According to harmonic transition-state theory on rev-vdW-DF2, the reaction Ru(Me-amd)2(CO)2* → Ru(CH3NC(CH3)NCH2)(Me-amd)(CO)2* + H* on Ru(0001) precovered with 5.7 NH per nm² (1.59 nm² cell, Me-amd: N,N'-dimethylacetamidinate) (remark: this method missed its lab check on clean surfaces' barriers; may be too fast, as any rise to the separated fragments isn't counted) has a log10 k_fwd (s⁻¹) at 200 °C of 9.7, a log10 k_fwd (s⁻¹) at 300 °C of 10.3, a log10 k_fwd (s⁻¹) at 400 °C of 10.8 and a common logarithm of the reaction probability per surface collision from the gas phase at 300 °C, layer blocking not included of 0.0.

According to HSE, a regular Si-Si bond near the interface of SiO2 on Si(001) under 1.5% biaxial tension (1.5 Å into the Si from interface 1, at a site bonded to 1 O + 3 Si) (remark: one site in one model) has a shortest distance across the site, Si-Si (charge state 0) of 2.33 Å.